Formula, Case, Theory, Remark, Result
"(0001)-oriented α-quartz SiO₂ with 2 Cl in place of each of 2.8 O atoms per nm² of its originally bare, siloxane-bridged surface", 1.44 nm² cell, r2SCAN+rVV10, "a rebuilt layer, which a real surface needn't reach", highest occupied level of the slab's upper half (relative to vacuum) -8.28 eV; lowest unoccupied level of the slab's upper half (relative to vacuum) -2.32 eV
electron-impact fragmentation of SiH₂I₂ gas into the cation SiH₂I⁺ and the atomic anion I⁻, -, PBE0-D3(BJ)//ωB97X-D3(BJ), not checked against measurements, thermochemical threshold energy at 0 K 7.81 eV
"vacancy-compensated Eu-doped HfO₂ (monoclinic, P21/c) with 6.25% Eu on cation sites and 1.56% vacancies on O sites", "stress-free, one quasi-random Hf30Eu2O63 cell", r2SCAN+rVV10, -, mean Bader charge of Eu 2.20 e; mean Bader charge of Hf 2.72 e; mean Bader charge of O -1.36 e
gaseous PtOF, name: fluorooxoplatinum, ωB97X-D3(BJ), a ground state's spin is unsure, zero-point energy 0.116 eV
reaction of HF with Si(OSiH₃)₃–OH (model compound for SiO₂) that cleaves the Si–O linkage in aqueous solution, "3 further explicit waters, etchant at 1 mol/L, associative path", LC-ωPBE-D3(BJ)/SMD//B3LYP-D4, this method missed its lab check, "Gibbs energy of the reactant complex relative to the separated reactants (25 °C) 23.8 kJ/mol; Gibbs energy of the first transition state relative to the separated reactants (Si-F forms and 2 H transfers, 25 °C) 62.8 kJ/mol; Gibbs energy of the first intermediate relative to the separated reactants (adduct, 25 °C) 54.8 kJ/mol; Gibbs energy of the second transition state relative to the separated reactants (2 H transfers, 25 °C) 57.3 kJ/mol; Gibbs energy of the second intermediate relative to the separated reactants (adduct, 25 °C) 31.7 kJ/mol; Gibbs energy of the third transition state relative to the separated reactants (Si-O breaks, 25 °C) 44.8 kJ/mol"
diamond cubic elemental silicon, "complex formed by iron at an interstitial site and substitutional boron, charge +1, spin 2, about Cs symmetry, nucleus: B with 4 Si at 2.10 to 2.17 Å and 1 Fe at 2.17 Å, part of the defect, 2.17 Å from the atom with the most spin", r2SCAN on HSE06 geometries, in a test radical the isotropic part was over 25% off the all-electron value, isotropic ¹¹B hyperfine coupling a -1.68 MHz; axial ¹¹B hyperfine coupling b (A∥ = a + 2b) 0.44 MHz
zincblende carborundum, -, r²SCAN, -, distance from Si to C (the 4 nearest C) 1.89 Å; stretching force constant between Si and C (the 4 nearest C) 10.0 eV/Å²
HF-assisted H₂O₂ oxidation of the Si-Si bond of the Si model cluster Si(SiH₃)F₂-SiH₃ in aqueous solution, "3 further explicit waters, etchant at 1 mol/L, its parts already together, multistep oxidation", r2SCAN-D4/SMD//B3LYP-D4, this method missed its lab check, "Gibbs energy of the reactant complex relative to the separated reactants (25 °C) 27.2 kJ/mol; Gibbs energy of the intermediate relative to the separated reactants (adduct, 25 °C) 28.2 kJ/mol; Gibbs energy of the second transition state relative to the separated reactants (Si-O forms, Si-Si breaks, O-O breaks and H transfer, 25 °C) 23.7 kJ/mol; Gibbs energy of the product complex relative to the separated reactants (25 °C) -534.5 kJ/mol"
"one Ar atom on free-standing monolayer 1H-WS2 with two S vacancies, one in each face and as close as they can be", -, transition-state theory on RPBE-D3(0) on r2SCAN+rVV10 geometries, "not checked against measurements; bonds of the sheet break open; new bonds form within the sheet; an electronic state is unsure; rough, by a factor of ten or more; no tunnelling", "log10 of the rate of crossing the barrier through the sheet in s⁻¹ (per opening, from the gas at 1 bar, 25 °C) -134.8; log10 of the rate of crossing the barrier through the sheet in s⁻¹ (per opening, from the gas at 1 bar, 400 °C) -56.4"
gaseous V(OiPr)2, name: diisopropoxovanadium, ωB97X-D3(BJ), -, V-O distance (center to ligand) 1.781 Å; O-V-O angle 175 degrees
β-ZrF₄ (100) surface, "reaction Zr* + F* + HNMe2(g) → Zr(NMe2)* + HF(g) at a top Zr atom (originally bonded to 6 F), 1.54 nm² cell", HSE06-D3(BJ)//r2SCAN+rVV10, not checked against measurements, reaction energy of the ligand's uptake 0.56 eV
rock salt GaN with Mg on 33.3% of the cation sites and Ta on 16.7% of the cation sites, "stress-free, one quasi-random Ga24Mg16Ta8N48 cell", r2SCAN+rVV10, -, volume per cation site 19.86 Å³
reaction MoCp(CO)2(NO)* + O* → Mo(cyclo[CCHCHCHCH])(CO)2(NO)* + OH* on Mo(111), -, harmonic transition-state theory on rev-vdW-DF2, this method missed its lab check on barriers; further bonds break past the saddle, "log10 of the forward rate constant in s⁻¹ (200 °C, per site at unit coverages) 1.4; log10 of the forward rate constant in s⁻¹ (300 °C, per site at unit coverages) 3.4; log10 of the forward rate constant in s⁻¹ (400 °C, per site at unit coverages) 4.8; log10 of the backward rate constant in s⁻¹ (300 °C, per site at unit coverages) 12.4"
the gas-phase reaction GaH2(NMe2) → GaH3 + MeN=CH2, -, ωB97M-V//PBE0-D3(BJ), not checked against measurements, activation enthalpy at 298 K (one step) 162.3 kJ/mol; Gibbs energy of activation at 298 K and 1 bar (one step) 161 kJ/mol; Gibbs energy of activation at 500 K and 1 bar (one step) 160 kJ/mol; Gibbs energy of activation at 700 K and 1 bar (one step) 160 kJ/mol
gaseous InMe(OiPr)⁻, "singlet, anion of: isopropoxo(methyl)indium", ωB97X-D3(BJ), -, In-C distance (center to ligand) 2.294 Å; In-O distance 2.136 Å; C-In-O angle 96 degrees
a-InGaZnO (In:Ga:Zn = 2:1:3), "O atom (neighbours Ga at 1.90 Å (which has 4 O), Zn at 2.00 Å (4 O), Zn at 2.10 Å (4 O), In at 2.20 Å (3 O); 3.19 Å from the defect) at an O vacancy (charge +1; the missing O was bonded to 2 In and 2 Zn; nearest metals In at 1.9 Å, Zn at 2.1 Å, In at 2.4 Å, Zn at 2.5 Å and Zn at 3.5 Å)", r²SCAN, not checked against measurements; a learned potential made the glass; this form is never the stable one in HSE06, isotropic ¹⁷O hyperfine coupling -42.4 MHz; principal ¹⁷O hyperfine value (smallest in size) -32.8 MHz; principal ¹⁷O hyperfine value (middle in size) -33.0 MHz; principal ¹⁷O hyperfine value (largest in size) -61.4 MHz
decomposition of adsorbed CH₃CHC to adsorbed CH₂CHC and adsorbed H on the silicon-terminated (10-11) face of hexagonal MoSi₂, -, RPBE//rev-vdW-DF2, the surface itself rearranges, activation barrier from the adsorbed reactant 1.57 eV
polar orthorhombic (Pca21) Hf₀.₅Zr₀.₅O₂ with Y on 3.12% of the cation sites and H on 1.56% of the anion sites, "stress-free, one quasi-random Zr16Hf15YO63H cell", r2SCAN+rVV10, -, mean Bader charge of Y 2.23 e; mean Bader charge of Hf 2.73 e; mean Bader charge of Zr 2.69 e; mean Bader charge of O -1.36 e; mean Bader charge of H -0.65 e
polar orthorhombic (Pca21) HfO₂ with Mg on 3.12% of the cation sites and compensating vacancies on 1.56% of the O sites, "(001) film at -3% biaxial strain, one quasi-random Hf31MgO63 cell, uniform polarization reversal with oxygen crossing the cation planes, through Pbcm", GGA-PBEsol, not checked against measurements, "switching barrier 112.4 meV per formula unit; energy of the reversed state relative to the start, with the dopants left in place -0.1 meV per formula unit; spontaneous polarization (half the charge switched along c) 65.3 μC/cm²"
amorphous Ga-Zn-O with Ga:Zn = 1:1, "Zn atom (bonded to 5 O; 3.99 Å from the defect) at an O vacancy holding one H (charge -1; as H on metal; the missing O was bonded to 2 Ga and 2 Zn; nearest metals Ga at 1.3 Å, Zn at 1.8 Å, Zn at 2.1 Å, Zn at 3.2 Å and Zn at 3.4 Å)", HSE06 on r2SCAN geometries, "such values missed their lab check; a learned potential made the glass; metals trap two of the electrons, and in HSE06 such forms are almost never as stable as charge +1", quadrupole coupling C_Q of ⁶⁷Zn 15.6 MHz
"H atom transfer from adsorbed CH₃CHCH to the Al-terminated RuAl(100) surface, leaving CH₃CCH*", -, harmonic transition-state theory on rev-vdW-DF2, this method missed its lab check on barriers; the program warned about an electronic state, "log10 of the backward rate constant in s⁻¹ (300 °C, per site at unit coverages) 6.3"
gas-phase dissociative electron attachment e⁻ + AlHMeCl → AlHMe + Cl⁻, -, CCSD(T)//ωB97X-D3(BJ), not checked against measurements, thermochemical threshold energy at 0 K 1.69 eV
"H-transfer step from adsorbed CH₃C(O)O to the Co(0001) surface, CH₃C(O)O* → CH₂C(O)O* + H*", -, r2SCAN+rVV10//rev-vdW-DF2, not checked against measurements, reaction energy (each species adsorbed separately) 0.24 eV
(10-14) surface of MnCl₂, "reaction Mn* + 2 Cl* + TMEDA(g) → Mn vacancy + MnCl2(TMEDA)(g) (TMEDA = tetramethylethylenediamine) at a top Mn atom (originally bonded to 5 Cl), 1.58 nm² cell", RPBE//r2SCAN+rVV10, not checked against measurements, overall reaction energy per atom removed -0.16 eV
clean (100)-oriented TiN surface, "Cl atom (bonded to Al, and to Ti of the surface; one of 3 alike) of intact adsorbed AlCl3, coverage 0.86 per nm²", PBEsol ΔSCF on r2SCAN+rVV10 geometries, not checked against measurements, "core-level Cl 2p3/2 binding-energy shift (relative to Cl bonded to Al in gaseous AlCl3, after adding the adsorbate-free surface's work function) -3.32 eV"
HfO₂ (hafnium(IV) oxide), "primary knock-on oxygen atom, monoclinic baddeleyite structure, axes a < b < c, β = 99°, bonded to 3 Hf, 192-atom cell at 0 K, kicked about 3° off the line of one of its bonds, towards that neighbour, 3° from pointing at a bonded neighbour, 68° from the c axis, on a line that passes 0.1 Å from the Hf atom 2.0 Å ahead, one trajectory after a recoil of 35.7 eV", r²SCAN, not checked against measurements, energy stored in the relaxed damage 4.88 eV
"a-Si₂N₂O surface (1.7 NH₂ nm⁻², 3.4 OH nm⁻², 3.4 NH nm⁻²)", "band of the symmetric N-H stretch of NH2 bonded to Si (2 modes per cell), 1.2 nm² cell", GGA-PBEsol, "not checked against measurements; one small patch, and a learned potential made the glass", "infrared intensity (per cell, field normal to the surface) 23 km/mol"
conversion of adsorbed cyclic CCCHCHCH into adsorbed CHCHCHCC on CoSi₂(111) with Si termination, -, rev-vdW-DF2, -, C-C distance in the transition state (breaking bond) 2.51 Å; magnitude of the transition state's imaginary frequency (rigid slab) 291 cm-1; net Bader charge on the adsorbate in the transition state -2.00 e; zero-point correction to the forward barrier -0.09 eV
CF₂ on pristine freestanding graphene, "coverage 0.77 per nm², intact", r2SCAN+rVV10, -, net Bader charge on the adsorbate -0.03 e; work function change on adsorption 0.06 eV
"aqueous conversion of [Si(OH)3(H2O)2]⁺ (trigonal bipyramidal, singlet) to [Si(OH)3(H2O)]⁺ (tetrahedral, singlet)", balanced by liquid water, r2SCAN-D4/SMD//B3LYP-D4 with no outer waters, not checked against measurements, standard Gibbs energy change at 25 °C 9.7 kJ/mol
clean (110)-oriented NiAl surface, "W atom (bonded to 6 F, and to Ni of the surface) of intact adsorbed WF6, coverage 1.08 per nm²", r2SCAN ΔSCF on r2SCAN+rVV10 geometries, "its lab check passed, but had no case like this; partly dissociated, with a bond stretched by over 18%; may be in another magnetic state; its calibration, in a metal, may not carry over; at best metastable, as a reacted form is lower; less sure for a transition metal in a compound", "core-level W 4f7/2 binding energy (from the Fermi level, calibrated to one measured line) 33.79 eV"
the gas-phase dissociative ionization e⁻ + Mo(MeCp)(CO)2(NO) → Mo(CO)2(NO)⁺ + MeCp + 2 e⁻, -, B2GP-PLYP-D3(BJ)//ωB97X-D3(BJ), not checked against measurements, thermochemical threshold energy at 0 K 12.08 eV